Crystal  Case  Theory  Remark  Result
bare monoclinic HfO2(-111)  C atom (bonded to 3 H and N; one of 3 alike) of intact adsorbed NMe3, coverage 0.76 per nm²  HSE06 ΔSCF on r2SCAN+rVV10 geometries  its lab check passed, but had no case like this  C 1s core-level binding energy (CLBE, from the surface's pre-adsorption vacuum level, aligned to one measured peak) 291.30 eV
α-cristobalite SiO2(101) with 2.4 OSiMe3 and 2.4 OH per nm²  C atom (in a molecule with no bond to the surface; bonded to 3 H and N; one of 2 alike) of intact adsorbed 1,3-dimethylimidazol-2-ylidene, coverage 0.61 per nm²  PBEsol ΔSCF on r2SCAN+rVV10 geometries  its lab check passed, but had no case like this; one of several forms of this termination  C 1s core-level binding energy (CLBE, from the surface's pre-adsorption vacuum level, aligned to one measured peak) 291.11 eV
clean Ge(100)-p(2×2) with buckled dimers  C atom (bonded to 3 H and O) of intact adsorbed SiMe3(OMe), θ = 0.78 nm⁻²  PBEsol ΔSCF on r2SCAN+rVV10 geometries  its lab check passed, but had no case like this  C 1s core-level binding energy (CLBE, from the surface's pre-adsorption vacuum level, aligned to one measured peak) 291.33 eV
hydroxylated (010) surface of β-Ga2O3 with OH densities of 5.8 nm⁻² (terminal) and 5.8 nm⁻² (bridging)  C atom (in C9H21O3Ti; bonded to H, O and 2 C; C-O 1.44 Å, C-C 1.51 to 1.52 Å; one of 2 alike) of the adsorbed product of the step O-H* + Ti(OiPr)4 → O-Ti(OiPr)3* + iPrOH, θ = 0.73 nm⁻²  HSE06 ΔSCF on r2SCAN+rVV10 geometries  its lab check passed, but had no case like this; the product may have lower forms  C 1s core-level binding energy (CLBE, from the surface's pre-adsorption vacuum level, aligned to one measured peak) 291.29 eV
clean (110) surface of molybdenum  C atom (bonded to H and 2 C, and to 2 Mo of the surface; one of 2 alike) of intact adsorbed RuCp2, θ = 0.89 nm⁻²  r2SCAN ΔSCF on r2SCAN+rVV10 geometries  its lab check passed, but had no case like this; partly dissociated, with a bond stretched by over 18%  C 1s binding energy (referenced to the Fermi level, calibrated to one measured line) 284.11 eV
bare (0001) β-Si3N4  C atom (bonded to 2 H, C and Ga; one of 2 alike) of intact adsorbed GaEt3, θ = 0.67 nm⁻²  PBEsol ΔSCF on r2SCAN+rVV10 geometries  its lab check passed, but had no case like this; the surface is metastable, as it has a lower form; partly dissociated, with a bond stretched by over 18%; at best metastable, as a reacted form is lower  C 1s core-level binding energy (CLBE, from the surface's pre-adsorption vacuum level, aligned to one measured peak) 289.94 eV
hydroxylated hexagonal La2O3(0001), with 10.0 OH per nm²  C atom (in C8H20N2OTa; bonded to 3 H and C; one of 5 alike) of the adsorbed product of the step O-Ta(NtBu)(NEt2)2* + H2O → O-Ta(NtBu)(NEt2)(OH)* + HNEt2 (earlier: Ta(NtBu)(NEt2)3 binds at O-H and loses NEt2 as HNEt2), coverage 0.83 per nm²  PBEsol ΔSCF on r2SCAN+rVV10 geometries  its lab check passed, but had no case like this; one of several forms of this termination; the surface is metastable, as it has a lower form; the product may have lower forms; a little less sure, as it converged slowly  C 1s core-level binding energy (CLBE, from the surface's pre-adsorption vacuum level, aligned to one measured peak) 288.34 eV
1 ML H(fcc)/Ru(0001)  C atom (bonded to 2 H, N and C; one of 2 alike) of intact adsorbed SiH3(NEt2), θ = 0.99 nm⁻²  RPBE ΔSCF on r2SCAN+rVV10 geometries  its lab check passed, but had no case like this  C 1s binding energy (referenced to the Fermi level, calibrated to one measured line) 285.56 eV
clean (110) surface of tungsten  C atom (bonded to H, 2 C and Hf, and to W of the surface) of intact adsorbed HfCp(NMe2)3, θ = 0.88 nm⁻²  RPBE ΔSCF on r2SCAN+rVV10 geometries  its lab check passed, but had no case like this; partly dissociated, with a bond stretched by over 18%  C 1s binding energy (referenced to the Fermi level, calibrated to one measured line) 284.00 eV
pristine (010) facet of Pnma NiSi (smallest lattice constant b)  C atom (bonded to H, 2 C and Ru, and to Ni of the surface) of intact adsorbed RuCp2, θ = 0.89 nm⁻²  RPBE ΔSCF on r2SCAN+rVV10 geometries  its lab check passed, but had no case like this; the thin slab distorts; the surface is metastable, as it has a lower form; partly dissociated, with a bond stretched by over 18%  C 1s binding energy (referenced to the Fermi level, calibrated to one measured line) 284.67 eV
bare Si0.5Ge0.5(100), with buckled dimers (p(2×2))  C atom (bonded to H and 2 O) of intact adsorbed HCOOH, coverage 0.82 per nm²  r2SCAN ΔSCF on r2SCAN+rVV10 geometries  one random arrangement of the alloy; less sure, as electrons probably drifted into a level that the hole pulls down  C 1s core-level binding energy (CLBE, from the surface's pre-adsorption vacuum level, aligned to one measured peak) 293.22 eV
hydroxylated α-Al2O3(0001), with 15.3 bridging OH per nm²  C atom (in a molecule with no bond to the surface; bonded to 3 H and N; one of 4 alike) of intact adsorbed W(NtBu)2(NMe2)2, coverage 0.73 per nm²  PBEsol ΔSCF on r2SCAN+rVV10 geometries  its lab check passed, but had no case like this  C 1s core-level binding energy (CLBE, from the surface's pre-adsorption vacuum level, aligned to one measured peak) 289.90 eV
amorphous Ta2O5 with 4.7 OH per nm²  C atom (in C9H17N2Zr; bonded to H, 2 C and Zr; one of 5 alike) of the adsorbed product of the step O-H* + ZrCp(NMe2)3 → O-Zr(C5H5)(NMe2)2* + HNMe2, coverage 0.79 per nm²  r2SCAN ΔSCF on r2SCAN+rVV10 geometries  its lab check passed, but had no case like this; one small patch, and a learned potential made the glass; the surface is metastable, as it has a lower form; the product may have lower forms  C 1s core-level binding energy (CLBE, from the surface's pre-adsorption vacuum level, aligned to one measured peak) 289.57 eV
clean (111) surface of aluminum  C atom (in CH3Al; bonded to 3 H and Al) of the adsorbed product of the step AlMe2* → AlMe* + Me* (earlier: AlMe3 monomer dissociates at its bond to Me), θ = 0.91 nm⁻²  PBEsol ΔSCF on r2SCAN+rVV10 geometries  its lab check passed, but had no case like this; the product may have lower forms  C 1s binding energy (referenced to the Fermi level, calibrated to one measured line) 283.81 eV
clean (111) surface of copper  C atom (in C10H14CuO4; bonded to 3 H and C; one of 4 alike) of the adsorbed product of the step Cu(acac)2 → Cu(acac)* + acac*, θ = 1.14 nm⁻²  PBEsol ΔSCF on r2SCAN+rVV10 geometries  its lab check passed, but had no case like this; the product may have lower forms; the hole is probably overscreened in this small cell  C 1s binding energy (referenced to the Fermi level, calibrated to one measured line) 284.78 eV
clean (001)-oriented C54 TiSi2 surface  C atom (bonded to 3 H and N, and to Ti of the surface; one of 2 alike) of intact adsorbed Ta(NMe2)5, θ = 0.64 nm⁻²  r2SCAN ΔSCF on r2SCAN+rVV10 geometries  its lab check passed, but had no case like this; the thin slab distorts; the surface is metastable, as it has a lower form; at best metastable, as a reacted form is lower  C 1s binding energy (referenced to the Fermi level, calibrated to one measured line) 285.90 eV